Computed values

crystal & method & C-N bond length within the adsorbate [Å] & longest Ti-Cl bond length within the adsorbate [Å] \\
\hline
Ti(N(CH3)2)Cl2 adsorbed on Si/Ti-terminated C54-TiSi2(131) (axes a < b < c) & rev-vdW-DF2 & 1.47 & 2.41 \\